Task: estimate the HSE06 hybrid DFT result for hafnium on the magnesium site (Hf_Mg) in periclase (MgO) (charge +1, spin 1/2, about D4h symmetry, nucleus: Mg with 6 O at 2.08 to 2.14 Å, 3.02 Å from the atom with the most spin, mean of 4 alike).
Answer: quadrupole coupling eQVzz/h of ²⁵Mg 1.13 MHz, field-gradient asymmetry η 0.69, net spin on the atom (in its Voronoi cell) 0.011 electrons and net d spin on the atom (in its PAW sphere) 0.002 electrons